Compound & Symmetry & System & Method & Remark & Result \\
\hline
NiSi & Pnma & interstitial manganese (Mn_{i}) diffusion, short axis b, intermediate axis a, long axis c & RPBE on r²SCAN geometries & not checked against measurements & migration barrier (along [010]) 2.32 eV; migration barrier (within the (100) plane) 2.59 eV; upper bound on the migration barrier (in all three dimensions) 2.69 eV; solution energy at the highest saddle (against bulk Mn) 3.34 eV; energy of the true interstitial above the lowest form, where it takes a host atom's site 1.11 eV; migration barrier as a true interstitial, never resting on a host atom's site 1.48 eV \\
alpha-Ta & - & tantalum-vacancy-assisted migration of tantalum-site magnesium, path: the lowest for long-range travel & RPBE & - & migration barrier 0.74 eV \\
diamond (C) & - & carbon-vacancy-assisted migration of carbon-site arsenic, path: the lowest for long-range travel, charge -1 & DFT-PBEsol & depends on the cell's size & migration barrier 8.08 eV \\
diffusion of the Si self-interstitial along the coincidence interface of tetragonal MoSi2(110) with Ru(0001) & - & 7:19 coincidence cell, rotation angle 4.2°, Ru strained by 1.6% and 1.3% & RPBE & the same calculation in r2SCAN missed its lab check; an idealized interface; metastable, as the host can rebuild around the defect; the defect probably lies lower away from the interface & migration barrier (along [-111]) 1.02 eV; migration barrier (in the plane, perpendicular to [-111]) 1.02 eV; migration barrier in the easiest direction minus the bulk's 0.64 eV; migration barrier in the easiest direction minus the bulk's, plus the segregation energy -2.61 eV \\
zinc-blende Si0.5Ge0.5 & F-43m & interstitial zinc (Zn_{i}) diffusion, an ordered alloy, path: the lowest for long-range travel, charge +2 & DFT-PBEsol & not checked against measurements & migration barrier 0.36 eV \\
wurtzite AlN & - & interstitial silver (Ag_{i}) diffusion, path: the lowest for long-range travel within one plane, charge +1 & DFT-PBEsol & not checked against measurements & migration barrier 0.92 eV; migration volume (positive if pressure raises the barrier) 2.4 Å³; slope of the migration barrier with tensile biaxial strain in the (001) plane -67 meV/%; slope of the migration barrier with tensile strain under uniaxial stress along [100] (minimum over orientations) -26 meV/%; slope of the migration barrier with tensile strain under uniaxial stress along [100] (maximum over orientations) -19 meV/% \\
TiSi2 & Fddd & interstitial palladium (Pd_{i}) diffusion, a is the shortest and c the longest lattice vector & DFT (r2SCAN) & not checked against measurements & migration barrier (in all three dimensions) 0.98 eV; solution energy at the highest saddle (against bulk Pd) 2.95 eV \\
BN & F-43m & interstitial copper (Cu_{i}) diffusion, path: the lowest for long-range travel, charge +1 & hybrid DFT (HSE06) & not checked against measurements & migration barrier 0.41 eV; migration volume (positive if pressure raises the barrier) -1.3 Å³; slope of the migration barrier with tensile biaxial strain in the (001) plane 51 meV/%; slope of the migration barrier with tensile strain under uniaxial stress along [110] (minimum over orientations) -108 meV/%; slope of the migration barrier with tensile strain under uniaxial stress along [110] (maximum over orientations) 159 meV/% \\
ZrC & Fm-3m & copper diffusion by exchange with a vacancy, replacing zirconium, with a zirconium-site vacancy as its partner & PBEsol on r²SCAN geometries & not checked against measurements; a lower path may be missing; activation energies built on it missed their lab check & migration barrier (in all three dimensions) 4.65 eV; top of the highest hop in which the guest moves (above the lowest guest-vacancy pair) 2.43 eV \\
diffusion of the pair of substitutional As and a vacancy on Si sites along the Σ13 (510)[001] symmetric tilt grain boundary in diamond-cubic Si & - & defect charge state 0 & DD-PBE0 & not checked against measurements; a lower path may exist & migration barrier (along [1-50]) 2.49 eV; migration barrier in the easiest direction minus the bulk's 1.38 eV; migration barrier in the easiest direction minus the bulk's, plus the segregation energy 0.05 eV \\
ZrSi & Cmcm & V_ZrV_Si & DFT-PBEsol & the same calculation in r2SCAN missed its lab check on diffusion in compounds; a lower path may exist & migration barrier (along b) 2.90 eV; activation energy of diffusion, formation plus migration (along b, stoichiometric crystal at 300 °C) 7.17 eV \\
the Ni adatom on Ni/Si-terminated δ-Ni2Si(001) & - & ideal cut, lowest-energy termination & DFT (r2SCAN) & this method missed its lab check on pure metals' adatoms; this ideal face wouldn't be stable in equilibrium & migration barrier (along [010]) 0.60 eV; migration barrier (across [010]) 1.20 eV \\
diffusion of the Ru vacancy along the Σ5 (310)[001] symmetric tilt grain boundary in CsCl-type RuAl & - & - & DFT (r2SCAN) & not checked against measurements & migration barrier (along [001]) 1.03 eV; migration barrier (along [1-30]) 3.45 eV; migration barrier in the easiest direction minus the bulk's -1.08 eV; migration barrier in the easiest direction minus the bulk's, plus the segregation energy -1.98 eV \\
α-Ge & - & interstitial vanadium diffusion, path: the lowest for long-range travel, charge +1 & DD-r²SCAN & - & migration barrier 0.67 eV \\
diffusion of the Al vacancy along the metastable form of the coincidence interface of Al3Sc(111) with N-terminated wurtzite AlN(000-1) & - & surface cell ratio 4:13, misorientation 13.9°, ε1 = 3.2% and ε2 = 3.2% in AlN & RPBE & the same calculation in r2SCAN missed its lab check; an idealized interface; the clean interface may be only metastable & migration barrier (along [10-1]) 1.22 eV; migration barrier (along [-12-1]) 1.22 eV; migration barrier in the easiest direction minus the bulk's 0.31 eV; migration barrier in the easiest direction minus the bulk's, plus the segregation energy -0.67 eV \\
TaB2 & P6/mmm & interstitial aluminum (Al_{i}) diffusion & PBEsol on r²SCAN geometries & not checked against measurements & migration barrier (within the (001) plane) 3.39 eV; upper bound on the migration barrier (in all three dimensions) 4.08 eV; solution energy at the highest saddle (against bulk Al) 11.74 eV; energy of the true interstitial above the lowest form, where it takes a host atom's site 3.08 eV; migration barrier as a true interstitial, never resting on a host atom's site 0.77 eV \\
Al3Zr & I4/mmm & Zr–vacancy pair on the Al sublattice, ZrAl3 prototype, tI16 & DFT-PBEsol & the same calculation in r2SCAN missed its lab check on diffusion in compounds & migration barrier (in the basal plane) 1.20 eV; activation energy of diffusion, formation plus migration (in the basal plane, stoichiometric crystal at 300 °C) 4.29 eV; migration barrier counted from the lowest metastable state on its path (in the basal plane) 1.13 eV \\
diffusion of the pair of substitutional S and a vacancy on Al sites in bulk CsCl-type IrAl & - & - & DFT (r2SCAN) & not checked against measurements & migration barrier 2.10 eV \\
vacant Pt site on the Pt-terminated (101) facet of Pt2Si in the I4/mmm structure & - & bulk-terminated, minimum-surface-energy termination & DFT-PBEsol & the same calculation in r2SCAN missed its lab check on pure metals' adatoms; this ideal face wouldn't be stable in equilibrium & migration barrier (along [010]) 1.07 eV; migration barrier (across [010]) 1.18 eV \\
Cu adatom on fcc Cu(111) & - & supercell enlarged to 150 sites, unreconstructed & DFT (r2SCAN) & this method missed its lab check & migration barrier 0.05 eV \\
CuAl2 & I4/mcm & Al–vacancy pair on the Cu sublattice & DFT (r2SCAN) & this method missed its lab check on diffusion in compounds & migration barrier (in the basal plane) 1.55 eV; activation energy of diffusion, formation plus migration (in the basal plane, stoichiometric crystal at 300 °C) 3.00 eV; migration barrier (along c) 0.94 eV; activation energy of diffusion, formation plus migration (along c, stoichiometric crystal at 300 °C) 2.40 eV \\
Al3Sc & Pm-3m & Ti migration by the vacancy mechanism, on Al's site, paired with a vacancy of Al & DFT (r2SCAN) & not checked against measurements; an upper bound; activation energies built on it missed their lab check & migration barrier (in all three dimensions) 1.23 eV; top of the highest hop in which the guest moves (above the lowest guest-vacancy pair) 0.98 eV \\
TiAlN2 & I41/amd & Na migration by the interstitial mechanism, an ordered alloy & PBEsol on r²SCAN geometries & not checked against measurements; a lower, disordered structure isn't counted & migration barrier (along [001]) 1.12 eV; migration barrier (in all three dimensions) 1.32 eV; solution energy at the highest saddle (against bulk Na) 10.53 eV; energy of the true interstitial above the lowest form, where it takes a host atom's site 0.94 eV; migration barrier as a true interstitial, never resting on a host atom's site 0.18 eV \\
periclase (MgO) & - & interstitial chlorine (Cl_{i}) diffusion, path: the lowest for long-range travel, charge +1 & hybrid DFT (HSE06) & not checked against measurements & migration barrier 2.21 eV; migration volume (positive if pressure raises the barrier) -1.0 Å³; slope of the migration barrier with tensile biaxial strain in the (001) plane (minimum over orientations) -137 meV/%; slope of the migration barrier with tensile biaxial strain in the (001) plane (maximum over orientations) 90 meV/%; slope of the migration barrier with tensile strain under uniaxial stress along [110] (minimum over orientations) -130 meV/%; slope of the migration barrier with tensile strain under uniaxial stress along [110] (maximum over orientations) 43 meV/% \\
Nb2N & P-31m & Si migration by the interstitial mechanism & optB86b-vdW on r²SCAN geometries & not checked against measurements; a lower, disordered structure isn't counted & migration barrier (within the (001) plane) 2.11 eV; migration barrier (in all three dimensions) 2.90 eV; solution energy at the highest saddle (against bulk Si) 5.35 eV; energy of the true interstitial above the lowest form, where it takes a host atom's site 0.42 eV; migration barrier as a true interstitial, never resting on a host atom's site 1.70 eV \\
ZrAl & Cmcm & aluminum self-interstitial (Al_{i}) & DFT-PBEsol & the same calculation in r2SCAN missed its lab check on diffusion in compounds & migration barrier (along a) 0.39 eV; activation energy of diffusion, formation plus migration (along a, stoichiometric crystal at 300 °C) 2.90 eV; migration barrier (along b) 1.53 eV; activation energy of diffusion, formation plus migration (along b, stoichiometric crystal at 300 °C) 4.04 eV; migration barrier (along c) 1.21 eV; activation energy of diffusion, formation plus migration (along c, stoichiometric crystal at 300 °C) 3.72 eV \\
diffusion of the Al self-interstitial along the Σ3 (111)[1-10] symmetric tilt grain boundary in CsCl-type RhAl & - & - & DFT (r2SCAN) & not checked against measurements & migration barrier (along [1-10]) 1.23 eV; migration barrier (along [11-2]) 1.23 eV; migration barrier in the easiest direction minus the bulk's 1.04 eV; migration barrier in the easiest direction minus the bulk's, plus the segregation energy -5.78 eV \\
Nb4N3 & I4/mmm & niobium diffusion via vacancies, self-diffusion & RPBE on r²SCAN geometries & not checked against measurements; activation energies built on it missed their lab check & migration barrier (within the (001) plane) 3.00 eV; upper bound on the migration barrier (in all three dimensions) 3.94 eV \\
Mo vacancy on Al/Mo-terminated A15 Mo3Al(100) & - & bulk-terminated, minimum-surface-energy termination & RPBE & the same calculation in r2SCAN missed its lab check on pure metals' adatoms; a lower path may exist; this ideal face wouldn't be stable in equilibrium & migration barrier (along the faster of two perpendicular surface axes) 1.41 eV; activation energy of diffusion, formation plus migration (along the faster of two perpendicular surface axes, stoichiometric crystal at 300 °C) 2.36 eV; migration barrier (along the slower of two perpendicular surface axes) 2.71 eV; activation energy of diffusion, formation plus migration (along the slower of two perpendicular surface axes, stoichiometric crystal at 300 °C) 3.66 eV \\
Ta2N & P-31m & Ti migration by the interstitial mechanism & PBEsol on r²SCAN geometries & not checked against measurements; a lower, disordered structure isn't counted; a lower path may be missing & migration barrier (within the (001) plane) 0.83 eV; migration barrier (in all three dimensions) 0.87 eV; solution energy at the highest saddle (against bulk Ti) 7.79 eV \\
HfSiO4 & I41/amd & Sn migration by the interstitial mechanism, path: the lowest for long-range travel along one line, charge +4 & hybrid DFT (HSE06) & not checked against measurements & migration barrier 1.27 eV \\
rutile SnO2 & - & interstitial carbon (C_{i}) diffusion, path: the lowest for long-range travel along one line, charge +4 & DFT-PBEsol & not checked against measurements & migration barrier 0.75 eV \\